crystal & symmetry & functional & formation energy [eV atom⁻¹] \\
\hline
HgCd$_2$STe$_2$ & C2 & hybrid DFT (HSE06) & -0.4 \\